{"compound": "Mo2O2BrCl5", "space_group": "Pc", "method": "PBEsol+DMFT at 600 K", "magnetic ions' share of the states at the poorer edge of that gap [%]": 64}
{"compound": "bismuth ferrite", "space_group": "#99", "method": "PBEsol+DMFT at 600 K", "magnetic ions' share of the states at the poorer edge of that gap [%]": 0.00}
{"compound": "nickel iron gallium oxide NiFeGaO4", "space_group": "#74", "method": "PBEsol+DMFT at 600 K", "magnetic ions' share of the states at the poorer edge of that gap [%]": 0.00}
{"compound": "cobalt rhodium fluoride CoRh2F12", "space_group": "#148", "system": "double counting: following, bands: pbesol, kelvin: 600", "method": "PBEsol+DMFT at 600 K", "magnetic ions' share of the states at the poorer edge of that gap [%]": 71}
{"compound": "spinel cobalt rhodite", "system": "double counting: following, bands: pbesol, kelvin: 600", "method": "PBEsol+DMFT at 600 K", "magnetic ions' share of the states at the poorer edge of that gap [%]": 11}
{"compound": "silver vanadium fluoride AgVF5", "space_group": "#15", "system": "double counting: following, bands: pbesol, kelvin: 600", "method": "PBEsol+DMFT at 600 K", "magnetic ions' share of the states at the poorer edge of that gap [%]": 0.00}